Pd3Cu3In2 (Pmmm), Pt substituting for Pd (site 2 of 3), 1 in 12 | DFT-PBEsol | energy of substitution: -0.02 eV
L12 Pd3Sn (Pm-3m), Mo substituting for Pd, 1 in 24 | optB88-vdW (remark: doubtful: it includes the strain energy of another functional's geometry) | energy of substitution: 2.07 eV
Ba2HfNbO6 (I4/mmm), phosphorus substituting for oxygen (PO), on 1 of 18 sublattice sites | DFT-HSE06 | energy of substitution: 5.80 eV
AgCuHgSiSe4 (I-4), zinc substituting for mercury (ZnHg), on 1 of 4 sublattice sites | BEEF-vdW (remark: doubtful: it includes the strain energy of another functional's geometry) | energy of substitution: -0.89 eV
Sn3S3Se2Te (P1), antimony substituting for tellurium (SbTe), on 1 of 4 sublattice sites | rVV10 | energy of substitution: 0.04 eV
SrMgRh2Ge2 (P4mm), gallium substituting for germanium (GaGe) (site 1 of 2), on 1 of 8 sublattice sites | MACE-MPA-0 (machine-learned potential) | energy of substitution: 0.23 eV
Pt3Ni2CuAl9 (P3m1), gold substituting for platinum (AuPt) (site 1 of 3), on 1 of 9 sublattice sites | DFT-HSE06 | energy of substitution: 1.82 eV
Pt2CuS4 (P2/m), Cd substituting for Cu, 1 in 4 | DFT-PBEsol | energy of substitution: 0.17 eV
rhombohedral molybdenum diboride, manganese substituting for molybdenum (MnMo), on 1 of 8 sublattice sites | DFT-HSE06 (remark: doubtful: a missing or small moment may come from starting with too little spin, or none) | energy of substitution: 2.84 eV
ScCu2Si2 (I4/mmm), Ti substituting for Sc, 1 in 5 | PET-OMat-S (machine-learned potential) | energy of substitution: 1.07 eV
AlB3P3As (Pm), tellurium substituting for arsenic (TeAs), on 1 of 8 sublattice sites | DFT-HSE06 (remark: doubtful: it includes the strain energy of another functional's geometry) | energy of substitution: 2.55 eV
Hf4C3O (Cmmm), boron substituting for carbon (BC) (site 1 of 2), on 1 of 12 sublattice sites | PET-OMat-S (machine-learned potential) | energy of substitution: 1.03 eV
GaNbO4 (C2/m), S substituting for O (site 1 of 4), 1 in 24 | r2SCAN+D3(BJ) | energy of substitution: 4.13 eV
wolframite-type nickel molybdate (P2/c), bismuth substituting for molybdenum (BiMo), on 1 of 8 sublattice sites | DFT-HSE06 (remark: not the ground state; doubtful: it includes the strain energy of another functional's geometry) | energy of substitution: 7.22 eV
W3Ga (Pm-3n), lead substituting for gallium (PbGa), on 1 of 8 sublattice sites | DFT-PBEsol | energy of substitution: 2.98 eV
Cu3AsSe4 (P-43m), Br substituting for Se, 1 in 16 | MACE-MPA-0 (machine-learned potential) | energy of substitution: -0.57 eV
Ga3AlP3Sb (Amm2), titanium substituting for aluminum (TiAl), on 1 of 4 sublattice sites | DFT-HSE06 | energy of substitution: 0.70 eV
LaInAl (P31m), Ge substituting for In, 1 in 9 | DFT-PBEsol | energy of substitution: 0.00 eV
KN2O2SF5 (P21/m), phosphorus substituting for nitrogen (PN) (2-fold site), on 1 of 8 sublattice sites | r2SCAN+D3(BJ) | energy of substitution: 0.11 eV
Rh3Si (I4/mcm), indium substituting for silicon (InSi), on 1 of 8 sublattice sites | MS-B86bl (remark: doubtful: it includes the strain energy of another functional's geometry) | energy of substitution: 2.36 eV
B-type Sc2O3 (C2/m), La substituting for Sc (site 3 of 3), 1 in 12 | PET-OMat-S (machine-learned potential) | energy of substitution: 1.34 eV
Ru2NiCu (P4/mmm), iron substituting for copper (FeCu), on 1 of 9 sublattice sites | SevenNet-0 (machine-learned potential) | energy of substitution: 0.22 eV
CaMgIn (I4/mmm), zinc substituting for magnesium (ZnMg), on 1 of 10 sublattice sites | DFT-r2SCAN | energy of substitution: 0.21 eV
Zr2Sn2S3Se5 (P3m1), tellurium substituting for selenium (TeSe) (site 2 of 5), on 1 of 20 sublattice sites | DFT-HSE06 (remark: doubtful: it includes the strain energy of another functional's geometry) | energy of substitution: 0.80 eV
Si2GeSn (Ama2), phosphorus substituting for germanium (PGe), on 1 of 8 sublattice sites | DFT-r2SCAN | energy of substitution: 0.39 eV
Sc4STe5 (P-1), As substituting for Te (site 1 of 3), 1 in 15 | DFT-HSE06 (remark: doubtful: it includes the strain energy of another functional's geometry) | energy of substitution: 0.92 eV
Ni2Ge (dinickel germanide) (P-62m), aluminum substituting for germanium (AlGe) (site 1 of 2), on 1 of 9 sublattice sites | DFT-HSE06 (remark: doubtful: it relaxed to a cell whose proportions differ from the given one's by over 8%) | energy of substitution: -0.01 eV
Ti5V3C2N2 (Cm), boron substituting for carbon (B_C) (next to 3 Ti and 3 V), on 1 of 4 sublattice sites | r2SCAN+D3(BJ) | energy of substitution: 1.08 eV
Sc2C (discandium carbide) (P-3m1), tantalum substituting for scandium (TaSc), on 1 of 18 sublattice sites | DFT-r2SCAN | energy of substitution: 0.30 eV
NbRu2RhAl2 (P4mm), gold substituting for ruthenium (AuRu) (8-fold site), on 1 of 8 sublattice sites | mBEEF (remark: doubtful: it includes the strain energy of another functional's geometry) | energy of substitution: 0.48 eV
Zn2SiO5 (Imm2), Ga substituting for Si, 1 in 4 | DFT-PBEsol | energy of substitution: 4.93 eV
Cd2Hg3Zn2Te7 (P1), Au substituting for Hg (site 3 of 3), 1 in 6 | r2SCAN+D4 (remark: doubtful: it includes the strain energy of another functional's geometry) | energy of substitution: 0.83 eV